Calculated properties

Formula  Symmetry  System  Method  Calculated band gap [eV]
Rb$_{2}$AgRhCl$_{6}$(10$\bar{1}$0)  P$\bar{3}$m1, #164  12.0 Å film  DFT-r2SCAN  1.70
LaCoAl(100)  Pbcm, #57  11.1 Å film  DFT-HSE06  0.00
Y$_{2}$Au$_{2}$Pb  -  film with its surfaces parallel to the (100) planes, about 8 Å thick  DFT-PBEsol  0.00
Sr$_{2}$Pd$_{4}$As$_{3}$  I$\bar{4}$m2, #119  -  HSE12s  0.00
Ba$_{2}$CaB$_{2}$Se$_{2}$S$_{4}$  P$\bar{1}$, #2  -  r2SCAN-L  2.17
Ca$_{2}$Hf$_{3}$O$_{8}$(110)  C2/m, #12  5.5 Å film  DFT-HSE06  4.86
Mg$_{2}$AuAg  Fm$\bar{3}$m, #225  -  DFT (LDA)  0.00
ScPtPdIn(110)  F$\bar{4}$3m, #216  4.6 Å film  DFT-HSE06  0.00
Y3NiIn3Sn2  P-62m  (10-10) surface, 13.0 Å film  DFT-r2SCAN  0.00
Rb$_{2}$K$_{2}$OBr$_{2}$  I4/mmm, #139  -  DFT (LDA)  0.82
Ta$_{2}$WC$_{3}$  I4/mmm, #139  -  TM  0.00
Ca2PtAs2  -  (001) film, about 10 Å thick (on the ordered crystal's own axes)  SG4  0.00